CaSb (P-62m); r²SCAN+rVV10; volume: 32.1 Å³/atom
Mg₄AgZn₂ (R3̄m); r2SCAN meta-GGA; absorption of a small sphere in water (400 to 700 nm): 11 μm²/μm³; absorption of a small sphere in water (700 to 1350 nm): 4.3 μm²/μm³
La₂YIn (I4/mmm); r2SCAN meta-GGA; interband ε2 (3 eV): 9.7; interband ε2 (5 eV): 6.2
Mn₃Ni₉Ga₄ (Pm3̄m); r2SCAN meta-GGA; net magnetic moment: 0.95 μB/atom
Pt₃Ge (C2/m); r2SCAN meta-GGA; elastic constant (C44): 48.3 GPa; elastic constant (C55): 73.4 GPa; elastic constant (C66): 69.8 GPa; elastic constant (C15): -11.6 GPa; elastic constant (C25): -0.4 GPa; elastic constant (C35): -24.6 GPa
UGeTe (I4/mmm); r2SCAN meta-GGA; density: 9.48 g/cm³; vs experiment: density 9.81 g/cm³ (tetragonal, X-ray density)
CsTl2In3I6 (C2/m); r²SCAN+rVV10; energy above hull: 45 meV/atom; cohesive energy: 2.60 eV/atom; density: 5.62 g/cm³; formation energy with spin-orbit coupling: -0.720 eV/atom
Ba₃Cu₂HgO₆ (P4/mmm); r²SCAN shifted to the HSE06 gap; refractive index at long wavelengths: 2.29; electronic permittivity: 5.23; refractive index at 589 nm: 2.60; birefringence at long wavelengths: 0.234; birefringence at 589 nm: 0.570; onset of direct absorption at 1 per μm: 2.70 eV
K₂Fe₄Cm₂O₁₁ (Cmmm); r²SCAN+U; mean Bader charge (K): 0.83 e; mean Bader charge (Fe): 1.89 e; mean Bader charge (Cm): 2.19 e; mean Bader charge (O): -1.24 e
Y₄SbSe₃ (I4/mmm); r²SCAN+rVV10; colour CIELAB (L*): 44; colour CIELAB (a*): 19; colour CIELAB (b*): -11; colour CIELAB (C*): 22
Cs₃Nb₂S₁₁ (P2₁/c); HSE06 hybrid DFT; computed least direct gap: 2.41 eV; computed band gap with spin-orbit coupling: 2.39 eV
LaMgIrGe₂ (I4̄m2); r2SCAN meta-GGA; resistivity times mean free path along worst axis: 22.4 ×10⁻¹⁶ Ω m²
Ba₃Cu₂Al₇ (R3̄m); r2SCAN meta-GGA; volume: 22.5 Å³/atom
La₅RhAu₂ (Pbam); r2SCAN meta-GGA; states at Fermi level with spin-orbit coupling: 0.97 per eV per atom
Cu3TiTe4 (P-43m); r²SCAN+rVV10; permittivity at 633 nm (ε1): 17; permittivity at 633 nm (ε2): 7.4
Sc₄NiAg₃ (P4/mmm); r2SCAN meta-GGA; interband ε2 (0.5 eV): 48; interband ε2 (0.75 eV): 17; interband ε2 (1 eV): 9.8; interband ε2 (1.25 eV): 6.0; interband ε2 (1.5 eV): 5.7; interband ε2 (2 eV): 6.4
HgNp(PO₄)₂ (C2/m); r2SCAN meta-GGA; formation energy: -2.43 eV/atom
C₁₈H₂₀N₂NiO₄ (P1̄); r²SCAN+rVV10; elastic constant (C24): 0.1 GPa; elastic constant (C25): -2.4 GPa; elastic constant (C26): -0.2 GPa; elastic constant (C34): 5.8 GPa; elastic constant (C35): 1.8 GPa; elastic constant (C36): -0.9 GPa
C12H16AuNS (P-1); r²SCAN+rVV10; mean Bader charge (N): -1.50 e; mean Bader charge (H): 0.03 e; mean Bader charge (Au): 0.24 e; mean Bader charge (C): 0.09 e; mean Bader charge (S): -0.24 e
Ag₄Au₂In (C2/m); r2SCAN meta-GGA; reflectance (450 nm): 64 %; reflectance (550 nm): 76 %; reflectance (633 nm): 76 %; reflectance (650 nm): 76 %
Ca₄Mg₃Zn₂ (C2/m); r2SCAN meta-GGA; mean Bader basin volume (Ca): 19.7 Å³; mean Bader basin volume (Mg): 28.2 Å³; mean Bader basin volume (Zn): 46.8 Å³
Mo₃As₇ (Im3̄m); r2SCAN meta-GGA; absorption of a small sphere in water (400 to 700 nm): 5.6 μm²/μm³; absorption of a small sphere in water (700 to 1350 nm): 4.2 μm²/μm³
Ba₅Sb₂AsO (Cmc2₁); r²SCAN+rVV10; mean Bader basin volume (Ba): 29.5 Å³; mean Bader basin volume (Sb): 52.4 Å³; mean Bader basin volume (As): 44.3 Å³; mean Bader basin volume (O): 18.1 Å³
KSn₂I₅ (I4/mcm); r²SCAN+rVV10; energy above hull: 4 meV/atom; cohesive energy: 2.70 eV/atom; density: 5.02 g/cm³; formation energy with spin-orbit coupling: -0.796 eV/atom
Rb₂TlSbO₄ (I4̄); HSE06 hybrid DFT; computed band gap: 3.68 eV
Ag₆InO₈Cl (Fm3̄m); r2SCAN meta-GGA; interband ε2 (0.5 eV): 23; interband ε2 (0.75 eV): 7.8; interband ε2 (1 eV): 2.5; interband ε2 (1.25 eV): 1.7; interband ε2 (1.5 eV): 2.1; interband ε2 (2 eV): 2.4
C₁₂H₁₃NO₂ (P2₁); r²SCAN+rVV10; electron mass (along b): 0.94 m_e; electron mass (along a): 3.5 m_e
Mg₅CuZn₄ (P4/mmm); r2SCAN meta-GGA; formation energy: -0.07 eV/atom
GdRuO₄ (P1̄); r2SCAN meta-GGA; mean Bader charge (Gd): 2.21 e; mean Bader charge (Ru): 2.15 e; mean Bader charge (O): -1.09 e
La₂CuSi (Amm2); r2SCAN meta-GGA; states at the Fermi level: 0.67 per eV per atom
Pd₈Si₂Se (C2/m); r2SCAN meta-GGA; nearest neighbours (Pd–Si): 2.36 Å; nearest neighbours (Pd–Se): 2.58 Å
RhAl2 (I4/mmm); r2SCAN meta-GGA; absorption of a small sphere in water (400 to 700 nm): 8.4 μm²/μm³; absorption of a small sphere in water (700 to 1350 nm): 6.2 μm²/μm³